RPBE//rev-vdW-DF2 predicts that the reaction cyclo[CH(O)CHCHCHCH]* → (Cp)* + O* on Ru(10-11) (remark: not checked against measurements) has a reaction energy with each species adsorbed separately of -1.20 eV.

RPBE//rev-vdW-DF2 gives SiH2Br* → SiH2* + Br* on the Si-terminated tetragonal WSi2(112) surface (remark: not checked against measurements) a reaction energy with each species adsorbed separately of -0.42 eV.

r2SCAN+rVV10//rev-vdW-DF2 gives the reaction MoO(N(CH3)2)* → MoO* + N(CH3)2* on Mo(110) (remark: this method puts whole depositions too far uphill) a reaction energy with each species adsorbed separately of 0.37 eV.

RPBE//rev-vdW-DF2 gives the reaction Ir(EtCp)(chd)* + H* → Ir(chd)* + EtCpH* on Ir(111) (EtCpH: 1-ethylcyclopentadiene, chd: 1,3-cyclohexadiene) (remark: this method puts whole depositions too far uphill) a reaction energy with each species adsorbed separately of -1.89 eV.

optB88-vdW//r2SCAN+rVV10 gives the reaction Si2H6 → SiH2(SiH3)* + H* on pristine Si(100) with tilted dimers in a p(2×2) arrangement (surface cell area 1.18 nm²) (remark: not checked against measurements) a reaction energy before product desorption, relative to the separated reactants of -2.08 eV.

rev-vdW-DF2//r2SCAN+rVV10 predicts that the etch step *AlI2 + *I → AlI3(g) (the Al is an adatom, and takes I from the terrace) on Al(111) with a terrace I density of 3.6 per nm² (1.10 nm² supercell) (remark: not checked against measurements; another form of the site takes a further ligand with no barrier) has a ΔE_rxn (to separated products) of 1.55 eV and an energy of reaction to the adsorbed products, desorption energy not included of -0.32 eV.

HSE06-D3(BJ)//r2SCAN+rVV10 predicts that the reaction SiH3* + H* → SiH2* + H2(g) (elimination from an adsorbed fragment; the group's H leaves with the other site's H) at the two atoms of one dimer (Ge-SiH3 and Ge-H) on otherwise H-covered Si(001)-2×1 (2.36 nm² cell) (remark: not checked against measurements; the path's product lies well above the lowest) has a reaction energy with products at infinite separation of 2.42 eV.

HSE06-D3(BJ)//r2SCAN+rVV10 with a ωB97M-V cluster correction gives the reaction O-SiH2(NHtBu)* + H → O-SiH(NHtBu)* + H2 (hydrogen abstraction by a radical; following O-H* + SiH2(NHtBu)2 → O-SiH2(NHtBu)* + tBuNH2; the grafted Si is bonded to one O of the surface) on α-cristobalite SiO2(101) surface with 4.9 single silanol groups/nm² (cell area 1.63 nm²) (remark: not checked against measurements) a net energy change from isolated reactants to isolated products of -0.46 eV, a pre-desorption reaction energy E_rxn (vs. separated reactants) of -0.52 eV and an energy change on desorption of the product molecule (adsorbed → gas) of 0.06 eV.

RPBE//r2SCAN+rVV10 predicts that the reaction SiHCl(g) → SiHCl* (addition to dangling bonds; one Si atom bonds to the bare site) at a bare Si atom on otherwise H-covered 4H-SiC(11-20) (C-H at a neighbouring site, 1.07 nm² periodic surface cell) (remark: not checked against measurements) has an overall reaction energy, from the separated reactants to the product of -1.56 eV.

RPBE//rev-vdW-DF2 gives cyclo[CCHCH(O)CH2CH2CH]_ad + O_ad → cyclo[CCCH2CH2CH(O)CH]_ad + OH_ad on the (110) surface of W (remark: not checked against measurements) a reaction energy with each species adsorbed separately of 0.38 eV.

rev-vdW-DF2//r2SCAN+rVV10 predicts that the reaction N-H* + Ru(EtCp)2 → N-Ru(EtCp)* + EtCpH (Ru(EtCp)2 = bis(ethylcyclopentadienyl)ruthenium) at a full inhibitor layer of dichlorodimethylsilane (bound by SiMe2Cl2 + H* → SiC2H6Cl* + HCl; 2.6 per nm²) on amorphous Si3N4 with 4.3 NH2 and 4.3 NH per nm² (1.16 nm² cell) (remark: not checked against measurements; its edge-sharing tetrahedra may be unusually reactive; one patch of a glass that a learned potential made; the separated products may be too high; the slab has a lower form) has an E(separated products) − E(separated reactants) of 2.22 eV.

rev-vdW-DF2 gives the reaction cyclo[C(CH2CH3)(SiCl)CHCHCHCH]* → (EtCp)* + SiCl* on Ni/Si-terminated NiSi(010) (axes b < a < c) (remark: not checked against measurements) a reaction energy with each species adsorbed separately of -0.52 eV.

rev-vdW-DF2 predicts that the reaction Cu(Me-amd)* + H* → Cu* + HMe-amd* on Al-terminated θ-CuAl2(001) (HMe-amd: N,N'-dimethylacetamidine, Me-amd: N,N'-dimethylacetamidinate) (remark: this method puts whole depositions too far uphill; the surface itself rearranges) has a reaction energy with each species adsorbed separately of -0.16 eV.

RPBE//rev-vdW-DF2 gives the reaction Ir(EtCp)(cod)* → Ir(cod)* + (EtCp)* on Si-terminated IrSi(011) (axes b < a < c) (cod: 1,5-cyclooctadiene) (remark: this method puts whole depositions too far uphill) a reaction energy with each species adsorbed separately of -1.92 eV.

RPBE//rev-vdW-DF2 predicts that *CH3NH → *CH3 + *NH on the Si-terminated (111) facet of C54-TiSi2 (remark: not checked against measurements) has a reaction energy with each species adsorbed separately of -0.17 eV.

rev-vdW-DF2//r2SCAN+rVV10 gives the reaction MoOF4 → MoOF3* + F* on bare Co(0001) slab (surface cell area 0.84 nm²) (remark: not checked against measurements) a reaction energy to the adsorbed products relative to the separated reactants (annealed surface) of -1.52 eV.

optB88-vdW//rev-vdW-DF2 predicts that the reaction CH2NH2* → CH2* + NH2* on Si-terminated MnP-type RhSi(011) (axes b < a < c) (remark: not checked against measurements) has a reaction energy with each species adsorbed separately of -0.47 eV.

RPBE//rev-vdW-DF2 predicts that the reaction AlCpCl2* → AlCl2* + (Cp)* on Al/Ni-terminated NiAl(110) (remark: this method puts whole depositions too far uphill) has a reaction energy with each species adsorbed separately of 0.22 eV.

ωB97M-V//r2SCAN+rVV10 predicts that the reaction OH* + BuCCH → C6H9* + H2O (BuCCH = 1-hexyne) on amorphous Al2O3 with 7.2 OH per nm² (1.11 nm² cell) (remark: not checked against measurements; one patch of a glass that a learned potential made; the slab has a lower form) has a reaction energy before product desorption, relative to the separated reactants of 0.05 eV, an E(separated products) − E(separated reactants) of 1.17 eV, a net reaction energy with reactants and products at infinite separation and the surface annealed of 0.87 eV and an energy cost of desorbing the volatile by-product of 1.12 eV.

rev-vdW-DF2//r2SCAN+rVV10 gives the reaction O-H* + O-GaEt2* → (O)2GaEt* + C2H6 (later ligand exchange; following O-H* + GaEt3 → O-GaEt2* + C2H6; the grafted Ga is bonded to one O and one OH of the surface) on hydroxyl-terminated β-Ga2O3(010), 5.8 terminal OH and 5.8 bridging OH per nm² (1.37 nm² supercell) (remark: not checked against measurements) a reaction energy with products at infinite separation of -0.30 eV, an energy change of reaction to the separated products at the most favorable site identified of -0.39 eV, an E_rxn, adsorbed final state, no desorption of -0.63 eV and an energy needed to release the adsorbed product into the gas phase of 0.32 eV.

r2SCAN+rVV10//rev-vdW-DF2 gives NH2NH(a) → NHNH(a) + H(a) on the Rh(111) facet (remark: not checked against measurements; the slab's lower magnetic state isn't used) a reaction energy with each species adsorbed separately of 0.26 eV.

RPBE//rev-vdW-DF2 predicts that Si-terminated CoSi2(111): SiCl2OC(CH3)(CHC(CH3)(O))* -> SiClOC(CH3)(CHC(CH3)(O))* + Cl* (remark: not checked against measurements) has a reaction energy with each species adsorbed separately of 0.10 eV.

RPBE//rev-vdW-DF2 gives Hf(NH3)Cl4* → Hf(HCl)(NH2)Cl3* on Hf/N-terminated HfN(100) (remark: this method puts whole depositions too far uphill; the program warned about an electronic state) a reaction energy with each species adsorbed separately of 1.54 eV.

r2SCAN+rVV10//rev-vdW-DF2 gives SiBr3I* → SiBr2I* + Br* on the Si-terminated tetragonal MoSi2(112) surface (remark: not checked against measurements; an adsorbate has partly split) a reaction energy with each species adsorbed separately of -1.52 eV.